the N-terminated rock-salt TaN(111) / L12 Al3Sc(111) junction (lower crystal first, 13:4 ratio of surface cells, max. strain 1.6%, 14° between close-packed directions of adjacent crystals) was studied in PBEsol + Landauer transport (remark: the same calculation in r2SCAN missed its lab check on sharp joins of pure metals; an idealized interface; a lower structure may exist), where its specific resistance (resistance × area) equals 3.54 fΩ m², its mean electron reflection probability 1 − ⟨T⟩, incident from the bottom TaN lead equals 87.4 %, its mean electron reflection probability for incidence from the upper Al3Sc equals 61.2 % and its Landauer G/A equals 0.2096 ×10¹⁵ S/m².
solid C12H27B (SMILES CC(C)(C)B(C(C)(C)C)C(C)(C)C) (molecular crystal, space group P63) was studied in r²SCAN-D4//rev-vdW-DF2 (remark: the same calculation in rev-vdW-DF2 missed its lab check on differences between like compounds; melting and decomposition are ignored), where its decadic logarithm of the saturation pressure p_sat in Pa at 0 °C equals 2.3, its decadic logarithm of the saturation pressure p_sat in Pa at 25 °C equals 3.3, its decadic logarithm of the saturation pressure p_sat in Pa at 50 °C equals 4.2, its decadic logarithm of the saturation pressure p_sat in Pa at 100 °C equals 5.5 and its T_subl at p_sat = 1 Torr equals 270 K.
Within ωB97M-V//ωB97X-D3(BJ), gaseous W(NH2)3 (name: triamidotungsten) is found to have an electronic energy difference E(doublet) − E(quartet) of 0.21 eV.
The reaction Hf(MeCp)2Me(OMe) → C14H19HfO* + H* (by C-H scission; Hf(MeCp)2Me(OMe) = methoxo(methyl)bis(methylcyclopentadienyl)hafnium) at a full inhibitor layer of ethanol (bound by EtOH → C2H5O* + ½ H2; 6.7 per nm²) on pristine W(110) (simulation cell cross-section 1.48 nm²) was studied in r²SCAN+rVV10 (remark: an unconfirmed saddle; its electronic state is in doubt; the inhibitors move aside, over an unknown barrier), where its C–H distance between the reacting atoms in the transition state equals 1.88 Å, its H–W distance between the reacting atoms in the transition state equals 2.12 Å and its C–W distance between the reacting atoms in the transition state equals 3.21 Å.
Within r²SCAN on PBEsol geometries, randomly placed Si atoms on Ti sites in TiSi2 (space group Cmcm) (concentration 18% on the titanium sublattice, 6.1 per 100 sites overall) (remark: many defects may have changed form on relaxing) is found to have an approximate percentage of the projected density of states at E_F on Ti atoms of 73 % and an approximate percentage of the projected density of states at E_F on Si atoms of 27 %.
A Zn atom (bonded to 5 O; 3.81 Å from the defect) at interstitial H (charge +1; as a hydroxyl; nearest metals Zn at 2.3 Å, Zn at 2.5 Å, In at 2.5 Å, In at 2.6 Å and In at 2.8 Å) in a-InGaZnO4 was studied in LAK on r²SCAN geometries (remark: such values missed their lab check; a learned potential made the glass), where its ⁶⁷Zn quadrupole coupling C_Q (eQV_zz/h) equals -22.8 MHz.
Within PBEsol + Boltzmann transport with a constant mean free path, FeB-type YNi (r2SCAN-optimized geometry with lattice parameters b < c < a) (remark: the same calculation in r2SCAN missed its lab check; a component's sign depends on the scattering that is assumed; so anisotropic that a polycrystal's value can lie far from the mean) is found to have a low-field ordinary Hall constant at 295 K for a field applied along the a direction (positive if hole-like) of -0.682 ×10⁻¹⁰ m³/C, a normal Hall coefficient at 295 K (low field along b, negative for n-type conduction) of -0.798 ×10⁻¹⁰ m³/C, a normal Hall coefficient at 295 K in a weak magnetic field parallel to c (negative for n-type conduction) of 1.54 ×10⁻¹⁰ m³/C and a directionally averaged low-field Hall coefficient R_0 at T = 295 K of 0.022 ×10⁻¹⁰ m³/C.
Within GGA-PBEsol, B-substituted wurtzite GaN (4.17% cation-site substitution) ((0001) film, biaxial strain ε = 0%, one Ga46B2N48 quasirandom cell, no domain walls) (remark: the same calculation in r2SCAN+rVV10 missed its lab check) is found to have a substrate-clamped piezoelectric constant d33,f in the out-of-plane direction of 1.81 pm/V.
the second transition state in the aqueous cleavage of the Si-Si bond of Si(SiH3)F2-SiH3 (a cluster model of silicon) by HF with H3O⁺ (3 further explicit waters, etchant at 1 mol/L, its parts already together, associative path; at this point: Si-Si breaks and H transfer) was studied in B3LYP-D4/C-PCM, where its length of the Si–Si bond to the leaving group equals 2.994 Å and its magnitude of the imaginary vibrational frequency equals 114 cm-1.
the formation of Co(acac)* and acac* from Co(acac)2* on Co(0001) (acac: acetylacetonate) was studied in harmonic transition-state theory on optB88-vdW//rev-vdW-DF2 (remark: the same calculation in rev-vdW-DF2 missed its lab check on barriers; it probably has a faster way to split; only an estimate, as no saddle converged), where its log10 of the forward rate constant in s⁻¹ at 200 °C equals -1.8, its log10 of the forward rate constant in s⁻¹ at 300 °C equals 0.7, its log10 of the forward rate constant in s⁻¹ at 400 °C equals 2.4, its log10 of the reverse rate constant in s⁻¹ at 300 °C, per site at unit coverages equals 1.9 and its log10 of the reactive sticking coefficient at 300 °C equals 0.0.
the gas-phase reaction PH3 + NH3 → PH2(NH2) + H2 was studied in transition-state theory on ωB97M(2)//PBE0-D3(BJ) (remark: not checked against measurements; the barrier from the reactants' complex may be much higher), where its log10 of the pseudo-first-order rate coefficient (s⁻¹) at 200 °C under 100 Pa of the co-reactant equals -26.5, its log10 of the pseudo-first-order rate coefficient (s⁻¹) at 300 °C under 100 Pa of the co-reactant equals -21.3 and its log10 of the pseudo-first-order rate coefficient (s⁻¹) at 400 °C under 100 Pa of the co-reactant equals -17.6.
A Cl atom (in ClMoO2; bonded to Mo) of the adsorbed product of the step O-H* + MoO2Cl2 → O-MoO2Cl* + HCl on (111) facet of Y2O3 in the bixbyite structure, hydroxylated to 3.1 bridging OH per nm² (θ = 0.52 nm⁻²) was studied in HSE06 ΔSCF on r²SCAN+rVV10 geometries (remark: not checked against measurements; the product may have lower forms; less sure, as electrons probably drifted into a level that the hole pulls down), where its Cl 2p3/2 core-level shift (CLS) from the line of Cl bound to Mo in gas-phase MoO2Cl2 equals -1.86 eV.
layered hexagonal Ga0.75Sc0.25N alloyed with Y (2.08% of the cation sublattice), flat layers imposed (σ = 0, single SQS configuration, Ga35Sc12YN48) was studied in GGA-PBEsol (remark: not checked against measurements), where its a equals 3.433 Å and its c-axis length equals 4.571 Å.
The reaction GeCl4 → GeCl3* + Cl* (opening one of the surface's Si-O bonds) on dehydrated amorphous SiO2 with 1.4 free OH groups per nm² and strained, exposed Si atoms (simulation cell cross-section 1.45 nm²) was studied in r²SCAN+rVV10 (remark: one patch of a glass that a learned potential made; the slab has a lower form), where its Bader charge on the reacting Si atom in the transition state equals 3.30 e, its Bader charge on the reacting O atom in the transition state equals -1.60 e, its Bader charge on the reacting Ge atom in the transition state equals 2.01 e and its Bader charge on the reacting Cl atom in the transition state equals -0.56 e.
Within RPBE//rev-vdW-DF2, an adlayer of CH on Hf/N-terminated HfN(100) (1.03 nm² cell) (remark: not checked against measurements; lies above a mixture of thinner and denser layers in rev-vdW-DF2; the program warned about an electronic state) is found to have an adlayer formation energy per adsorbate at 3.9/nm², with gaseous CH4 and H2 as reference states of 2.45 eV.
Within r²SCAN, an O atom (bonded to 3 In and 1 Zn at 2.05 to 2.32 Å) in amorphous 2:1:2 indium-gallium-zinc oxide (quenched sample no. 1, free of defects) (remark: such values missed their lab check; a learned potential made the glass) is found to have a ¹⁷O quadrupole coupling constant (C_Q) of -2.91 MHz and an asymmetry parameter of the nuclear quadrupole interaction of 0.30.
Within RPBE//r²SCAN+rVV10, the reaction PH3(g) + H* → PH2* + H2(g) (exchange with a surface group; the two bonds swap partners) at a surface Si atom on H-covered Si(110) (1.25 nm² cell) (remark: not checked against measurements) is found to have an activation energy from the adsorbed state of 2.33 eV, a relative energy of the transition state (zero = separated reactants) of 2.41 eV, a reverse reaction barrier relative to the adsorbed product state of 2.25 eV and an energetic span δE, max(E_j − E_i) with state j after state i, desorption included of 2.41 eV.
Within a collision-limit estimate on ωB97M(2)//PBE0-D3(BJ) with Lindemann falloff, the gas-phase reaction CH3CH2CH3 → C2H5 + CH3 (remark: not checked against measurements) is found to have an upper-limit log10 k (k in s⁻¹) at 300 °C with 100 Pa of N2 as bath gas of -14.9.
Within r²SCAN, a Zn atom (neighbours O at 1.99, 2.00 and 2.02 Å; H at 1.57 Å; nearest metal In at 3.06 Å; 1.57 Å from the defect) at interstitial H (charge -1; as H on metal; nearest metals Zn at 1.6 Å, In at 2.1 Å, In at 2.9 Å, In at 3.0 Å and In at 3.1 Å) in amorphous 4:2:3 indium-gallium-zinc oxide (remark: not checked against measurements; a learned potential made the glass; usually not the lowest form at this charge; without the cell's charged background, about 0.2 eV higher per unit of positive charge; with the core hole its sign may differ) is found to have a Zn 1s XPS binding energy shift (initial-state approximation) referenced to the mean of all Zn sites in the defect-free film of 0.48 eV and a change in the atom's initial-state Zn 1s binding energy on introducing the defect of 0.20 eV.
Within r²SCAN, the tungsten-containing Σ = 13 (431)[-111] symmetrical tilt boundary in body-centred cubic Mo (on Mo sites, solute coverage 3.95 atoms/nm²) (remark: the solute's site lies off the boundary plane) is found to have a d_min(W-Mo) of 2.66 Å, a d_min(W-W) of 2.73 Å, a q_Bader(W solute) of -0.15 e and a solute-induced expansion normal to the boundary (relative to the clean boundary) of 0.00 Å.
Within r²SCAN+rVV10, a free-standing (101) film of 8 cation layers cut from polar orthorhombic (Pca21) ZrO2 (polar axis c, at -1.5% biaxial strain, with 1 × (OH⁻ added on the positive face and H⁺ added on the negative face) per 36 Å² cell) (remark: not checked against measurements) is found to have a mean cation Bader charge Q_B in cation layer 7 from the positively polarised surface of 2.67 e and a mean cation Bader charge Q_B in cation layer 8 from the positively polarised surface of 2.61 e.
the cleavage of the Si–O bond by aqueous OH⁻ in the SiF3-OSi(OH)3 cluster model of SiO2 (3 additional explicit water molecules, 1 M etchant, associative mechanism) was studied in ωB97M-V/SMD//B3LYP-D4 (remark: this method missed its lab check; the change with temperature is unreliable), where its maximum Gibbs energy rise from the reactants or any minimum to a later transition state at 80 °C equals 72.5 kJ/mol and its log10(k_Eyring/s⁻¹) per bond at 80 °C with 1 mol/L etchant equals 2.1.
A surface N atom (bonded to 3 Si; 2.0 Å below the adsorbate-free surface's top heavy atom; N-Si 1.74 to 1.77 Å) beside reacted HfCl4 (split into Cl2Hf (on N and Si) and 2 × Cl (on Si)) on pristine (10-10) facet of β-phase Si3N4 (θ = 0.76 nm⁻²) was studied in PBEsol ΔSCF on r²SCAN+rVV10 geometries (remark: its lab check passed, but had no case like this; other products may be lower), where its N 1s binding energy (referenced to the vacuum level of the adsorbate-free surface, calibrated to one measured line) equals 402.85 eV and its E_B(N 1s) − E_B(substrate N 1s) equals -0.81 eV.
Within r²SCAN+rVV10, polar orthorhombic HfO2 (space group 29) with cation-site Mg at 3.12% and compensating O vacancies on 1.56% of the O sublattice (epitaxially strained to the (111) plane of the polar phase at +2% biaxial strain, in its own lowest-energy orientation, single Hf31MgO63 SQS) (remark: not checked against measurements) is found to have a theoretical VBM–CBM gap (counting any defect levels) of 4.20 eV.